Cu2SiTe4 [I-42m] was studied in SOGGA, where its volume equals 25.7 Å³/atom.
Within r2SCAN, NbSn3S5Se3 [Cm] (at 0.5 GPa) is found to have a lattice constant a of 12.86 Å, a lattice constant b of 7.556 Å, a lattice constant c of 7.372 Å, a density of 4.786 g/cm³, a mean distance to the nearest neighbour of 2.545 Å and a shortest distance from Nb to its first shell of neighbours of 2.425 Å.
ZrTa2Mo2C5 [C2/m] (+1% biaxial strain in the (100) plane) was studied in r2SCAN, where its longest distance from Zr to its first shell of neighbours equals 2.314 Å and its strain normal to the (100) plane equals -0.557 %.
MnFe3B4 [Cm] was studied in PBEsol, where its calculated band gap equals 0.00 eV.
Within r2SCAN, YNi2TaO6 [R3] (on the lattice of ScNi2TaO6) is found to have a bulk modulus of 209 GPa.
ScMnF5 [C2/c] was studied in HISS, where its largest spin moment on one atom equals 4.404 μB.
Ni2CoPb [F-43m] was studied in SevenNet-0 (machine-learned potential) (remark: without LO-TO splitting), where its highest zone-center phonon frequency equals 168 cm-1.
Within PET-OMat-S (machine-learned potential), FeRh2In [P4/mmm] (P4/mmm order with 67% unlike pairs) is found to have an energy relative to the Fm-3m order of 34.33 meV/atom.
V2Mn3Al [Cmmm] was studied in PBEsol (remark: doubtful), where its formation energy equals -0.31 eV/atom.
Hf3Zr3CoBi2 [P-62m] (+1% biaxial strain in the (0001) plane) was studied in PBEsol, where its density of states within about 0.2 eV of the Fermi level equals 0.717 states/eV per atom, its energy relative to the unstrained cell equals 2.590 meV/atom and its mean in-plane stress, positive in tension equals 2.197 GPa.
Ag3BiGa2Se6 [I-4] was studied in PET-MAD-S 1.6 (machine-learned potential), where its volume equals 27.2 Å³/atom.
Within MACE-MPA-0 (machine-learned potential), AgAlGeO4 [I-4] (I-4 order with 33% unlike pairs) is found to have a bulk modulus of 54 GPa.
Within PBEsol+SOC, Mo2V2S3Te5 [P3m1] is found to have a calculated band gap of 0.00 eV.
Within revTPSS, YbPt5 [P6/mmm] is found to have a density of states within about 0.2 eV of the Fermi level of 0.586 states/eV per atom.
Within HSE06, Ca2HgC3N6 [C2/m] is found to have a calculated band gap of 2.74 eV.
Within PBEsol, Cs2AuBi [Cmcm] is found to have a formation energy of -0.42 eV/atom.